DFT results

We ran DFT-r2SCAN on N4H16NbW4O15 in P-4 and found that its reflectance contrast between polarisations at 633 nm is 11 points, its average interband ε2 from 800 to 2500 nm is 4.8, its spectrally averaged (700–1350 nm) volume-normalised absorption of a small nanosphere in water is 43.3 μm² per μm³ and its spectrally averaged (400–700 nm) volume-normalised absorption of a small nanosphere in water is 4.6 μm² per μm³.
When Bi3NaSe4 in Pm-3m is calculated with r²SCAN+rVV10, the reflectance contrast between polarisations at 633 nm is 0 points, the average interband ε2 from 800 to 2500 nm is 20.6, the spectrally averaged (700–1350 nm) volume-normalised absorption of a small nanosphere in water is 9.5 μm² per μm³ and the spectrally averaged (400–700 nm) volume-normalised absorption of a small nanosphere in water is 13.8 μm² per μm³.
We ran DFT-r2SCAN on Mg5SiO4 in R-3m and found that its reflectance contrast between polarisations at 633 nm is 56 points, its average interband ε2 from 800 to 2500 nm is 1.6, its spectrally averaged (700–1350 nm) volume-normalised absorption of a small nanosphere in water is 5.1 μm² per μm³ and its spectrally averaged (400–700 nm) volume-normalised absorption of a small nanosphere in water is 37.3 μm² per μm³.
When Sc2MgS3 in Immm is calculated with r²SCAN+rVV10, the reflectance contrast between polarisations at 633 nm is 4 points.
When ZnCuS2 in I-42d is calculated with DFT-r2SCAN, the reflectance contrast between polarisations at 633 nm is 2 points, the average interband ε2 from 800 to 2500 nm is 10.1, the spectrally averaged (700–1350 nm) volume-normalised absorption of a small nanosphere in water is 37.7 μm² per μm³ and the spectrally averaged (400–700 nm) volume-normalised absorption of a small nanosphere in water is 10.1 μm² per μm³.
We ran r²SCAN+D4 on Lu2Hg9Ge4F24 in P-1 (wavelength: 633, thickness: 10) and found that its reflectance contrast between polarisations at 633 nm is 61 points.
When Rb10Ag3O4 in R-3m is calculated with r²SCAN+rVV10, the reflectance contrast between polarisations at 633 nm is 36 points.
We ran DFT-r2SCAN on NdCa4O5 in C2/m and found that its reflectance contrast between polarisations at 633 nm is 56 points, its average interband ε2 from 800 to 2500 nm is 1.8, its spectrally averaged (700–1350 nm) volume-normalised absorption of a small nanosphere in water is 30.3 μm² per μm³ and its spectrally averaged (400–700 nm) volume-normalised absorption of a small nanosphere in water is 9.3 μm² per μm³.
We ran DFT-r2SCAN on Hf18MgLi5N24 in P-3m1 and found that its reflectance contrast between polarisations at 633 nm is 3 points, its average interband ε2 from 800 to 2500 nm is 0.3, its spectrally averaged (700–1350 nm) volume-normalised absorption of a small nanosphere in water is 36.7 μm² per μm³ and its spectrally averaged (400–700 nm) volume-normalised absorption of a small nanosphere in water is 8.7 μm² per μm³.
We ran r²SCAN+rVV10 on zirconium nitride in P63/mmc and found that its reflectance contrast between polarisations at 633 nm is 16 points.
When Sr2Te5Cl2 in P-4m2 is calculated with DFT-r2SCAN, the reflectance contrast between polarisations at 633 nm is 61 points.
When Cu3K2Se3 in Cmc21 is calculated with r²SCAN+rVV10, the reflectance contrast between polarisations at 633 nm is 11 points.
We ran DFT-r2SCAN on Mn5CuLiTe8 in P-42m (wavelength: 633, thickness: 10) and found that its reflectance contrast between polarisations at 633 nm is 1 points, its spectrally averaged (400–700 nm) volume-normalised absorption of a small nanosphere in water is 8.1 μm² per μm³, its spectrally averaged (700–1350 nm) volume-normalised absorption of a small nanosphere in water is 26.9 μm² per μm³ and its average interband ε2 from 800 to 2500 nm is 8.0.
When Li12Mg4Pd5Ge5Te3 in R3m is calculated with r²SCAN+rVV10, the reflectance contrast between polarisations at 633 nm is 12 points and the color coordinate difference a* − b* is 42.
When AuBaO2 in P4/mmm is calculated with DFT-r2SCAN, the reflectance contrast between polarisations at 633 nm is 52 points and the color coordinate difference a* − b* is 45.
We ran DFT-r2SCAN on Si3As2Se8 in Pccm and found that its reflectance contrast between polarisations at 633 nm is 60 points.
When Y3LiNaTe2Se3 in R3m is calculated with r²SCAN+rVV10, the reflectance contrast between polarisations at 633 nm is 24 points.
When LiSrO in P4/nmm (wavelength: 633, thickness: 10) is calculated with DFT-PBEsol, the reflectance contrast between polarisations at 633 nm is 20 points and the color coordinate difference a* − b* is -8.0.
When Bi6Ba5O18 in P321 is calculated with DFT-r2SCAN, the reflectance contrast between polarisations at 633 nm is 0 points, the average interband ε2 from 800 to 2500 nm is 0.6, the spectrally averaged (700–1350 nm) volume-normalised absorption of a small nanosphere in water is 35.8 μm² per μm³ and the spectrally averaged (400–700 nm) volume-normalised absorption of a small nanosphere in water is 8.5 μm² per μm³.
When La3NaO4 in Pm-3m is calculated with DFT-r2SCAN, the reflectance contrast between polarisations at 633 nm is 0 points, the average interband ε2 from 800 to 2500 nm is 1.0, the spectrally averaged (700–1350 nm) volume-normalised absorption of a small nanosphere in water is 25.8 μm² per μm³ and the spectrally averaged (400–700 nm) volume-normalised absorption of a small nanosphere in water is 32.9 μm² per μm³.
We ran DFT-r2SCAN on Ta2LaO6 in P4/mmm and found that its reflectance contrast between polarisations at 633 nm is 1 points.
When Ca2Hf2ON3 in R-3m is calculated with DFT-r2SCAN, the reflectance contrast between polarisations at 633 nm is 0 points, the average interband ε2 from 800 to 2500 nm is 4.2, the spectrally averaged (700–1350 nm) volume-normalised absorption of a small nanosphere in water is 33.1 μm² per μm³ and the spectrally averaged (400–700 nm) volume-normalised absorption of a small nanosphere in water is 6.2 μm² per μm³.
When Hg2TeF5 in Cm (wavelength: 633, thickness: 10) is calculated with DFT-r2SCAN, the reflectance contrast between polarisations at 633 nm is 56 points.
We ran DFT-r2SCAN on In2AlS4 in Fd-3m and found that its reflectance contrast between polarisations at 633 nm is 0 points, its average interband ε2 from 800 to 2500 nm is 2.3, its spectrally averaged (700–1350 nm) volume-normalised absorption of a small nanosphere in water is 27.3 μm² per μm³ and its spectrally averaged (400–700 nm) volume-normalised absorption of a small nanosphere in water is 1.9 μm² per μm³.